Computed values

Mo1 V5 [P-3m1], biaxially strained by +2.4% in the (0001) plane / optB88-vdW (remark: doubtful) / energy relative to the unstrained cell: 5.303 meV/atom
Br4 Hf1 I2 Rb2 [C2/m], -1.2% [010] uniaxial strain / r2SCAN / energy relative to the unstrained cell: 0.300 meV/atom / uniaxial stress, positive in tension: -0.216 GPa
K2HfTeO6 [Fm-3m], +2.4% uniaxial strain along [001] / PBEsol / energy relative to the unstrained cell: 7.512 meV/atom / uniaxial stress, positive in tension: 7.505 GPa
NaAg3ZrSe4 [P-43m], -1% biaxial strain in the (111) plane / r2SCAN / energy relative to the unstrained cell: 0.582 meV/atom / mean in-plane stress, positive in tension: -0.327 GPa